DFT results

We ran DFT-r2SCAN on orthorhombic NbLuN2 (#62) and found that its shear modulus is 147 GPa and its Young's modulus E is 363 GPa. When monoclinic NiCu2SiO5 (#12) is calculated with r2SCAN+U, the MFP above which phonons contribute half of κ_L at 300 K from the Boltzmann transport equation with r²SCAN+U is 75.3 nm and the Γ_4ph/Γ_total of heat-carrying phonons at 300 K (r2SCAN+U, BTE) is 9.0 %. When Mg2SbN (P63/mmc) is calculated with DFT-HSE06, the calculated band gap is 0.0 eV. We ran DFT-r2SCAN on wurtz-kesterite SnZnLi2S4 and found that its bulk elastic modulus is 42 GPa.